We ran B2GP-PLYP-D3(BJ)//ωB97X-D3(BJ) on the gas-phase dissociative ionization e⁻ + Al(nBu)Cl2 → AlCl2 + nBu⁺ (rearranged) + 2 e⁻ (remark: not checked against measurements) and found that its thermochemical threshold energy at 0 K is 10.40 eV. When interstitial H near the interface of Si3N4 on Si(001) (4.3 Å into the amorphous Si3N4 from interface 2, bonded to 1 N at charge +1, bonded to 1 Si at charge -1) is calculated with hybrid DFT (HSE06) (remark: one site in one model), the net spin moment (charge state +1) is 0.00 μB, the length of the H atom's shortest bond, to N (charge state +1) is 1.013 Å and the intrinsic atomic orbital (IAO) charge of the H atom (charge state +1) is 0.31 e. We ran DFT-PBEsol on A15 PtNb₃ in Pm3̄n, No. 223 (structure optimized with r2SCAN) (remark: the lattice has imaginary phonons at 295 K in one or more functionals) and found that its product ρλ of resistivity and mean free path (constant mean free path) is 13.7 ×10⁻¹⁶ Ω m². We ran r2SCAN+rVV10 with HSE06 band edges on the point defect Tiᵢ in alpha-GeTe in R3m, No. 160 (remark: a lower state may be missing; spin-orbit coupling matters here, and is left out; less sure for a partly filled d or f shell; a charge may not be stable; this method missed its lab check) and found that its transition level above valence band (+4/+3) is 0.01 eV, its transition level below conduction band (+4/+3) is 0.71 eV, its transition level above valence band (+3/+2) is 0.07 eV and its transition level below conduction band (+3/+2) is 0.65 eV. When a surface Mo atom (bonded to 10 Mo, and to O and Cl of the adsorbate; 0.2 Å above the adsorbate-free surface's top heavy atom) beside intact adsorbed MoO2Cl2 on Mo(110) (clean surface) (coverage = 0.89/nm2) is calculated with r2SCAN on r2SCAN+rVV10 geometries (remark: partly dissociated, with a bond stretched by over 18%; at best metastable, as a reacted form is lower), the Bader charge of Mo (ground state) is 0.42 e and the Bader charge of Mo (with the core hole, counting its charge) is -0.01 e. We ran HSE06 (partly with r2SCAN force constants) + T-matrix and Boltzmann transport on the point defect Moᵢ in diamond cubic Si (with 1 × 10²⁰ cm⁻³ of charge-neutral defects) (remark: the same calculation in r2SCAN missed its lab check; from a small supercell, whose images affect the defect strongly) and found that its lattice thermal conductivity at 300 K (with only the defect's force-constant change, as if it had no mass) is 110 W/(m K). We ran rev-vdW-DF2 on substitutional In on one Al site 5.4 Å below the Al-terminated Al₃Ti(110) surface and found that its height of In above the clean surface's top atoms is -5.31 Å, its displacement of In from the lattice site is 0.04 Å, its distance from In to the nearest Al is 2.77 Å, its distance from In to the nearest Ti is 2.90 Å, its Bader charge of In is -1.04 e and its largest displacement of a host atom is 0.11 Å. We ran transition-state theory on RPBE//r2SCAN+rVV10 on the reaction O-H* + O-SiH3* → (O)2SiH2* + H2 (later ligand exchange; following O-H* + SiH3(NiPr2) → O-SiH3* + HNiPr2; the grafted Si is bonded to one O of the surface) on amorphous SiO₂ with 4.1 OH/nm² (A = 1.45 nm² per surface cell) (remark: r2SCAN+rVV10 missed its lab check on barriers; one patch of a glass that a learned potential made) and found that its log10 of the rate constant of crossing the barrier in s⁻¹ (100 °C) is -5.6, its log10 of the rate constant of crossing the barrier in s⁻¹ (200 °C) is -2.1, its log10 of the rate constant of crossing the barrier in s⁻¹ (300 °C) is 0.1 and its log10 of the rate constant of crossing the barrier in s⁻¹ (400 °C) is 1.7. When the reaction Sc(HCOO)* + HCOOH(g) → Sc(HCOO)2* + H* (on O) at a top Sc atom (originally bonded to 5 O) on (111)-oriented bixbyite Sc₂O₃ with a clean surface (surface area of 1.67 nm² per cell) is calculated with HSE06-D3(BJ)//r2SCAN+rVV10 (remark: not checked against measurements; a state may be metastable), the reaction energy of the ligand's uptake is -1.26 eV. When the decomposition of surface-bound CH₃N(C)CH₂C(CH₂)O to surface-bound CH₃N(C)CH₂C(CH)O and hydrogen adatom on Ni(111) is calculated with RPBE//rev-vdW-DF2, the activation barrier from the adsorbed reactant is 0.71 eV. We ran r2SCAN+rVV10 on one Nb atom on suspended single-layer 1H-MoS₂ with a pair of neighbouring V_S in the upper face (remark: this method missed its lab check) and found that its binding energy (at its deepest site, against the free atom, positive if bound) is 6.16 eV, its energy relative to the free atom (at the transition state for passing through) is -2.46 eV, its energy relative to bulk Nb (at its deepest site) is 0.61 eV, its energy relative to bulk Nb (at the transition state for passing through) is 4.30 eV, its energy relative to an adatom on the pristine sheet (at its deepest site) is -3.50 eV and its energy relative to an adatom on the pristine sheet (at the transition state for passing through) is 0.20 eV. When Zr(NEtMe)4 adsorbed on β-Si3N4(0001) with 6.0 NH2 and 6.0 NH per nm² (adsorbed as the whole molecule, 0.67 per square nanometre) is calculated with r2SCAN+rVV10 (remark: not checked against measurements), the adsorption energy (negative if bound) is -0.97 eV.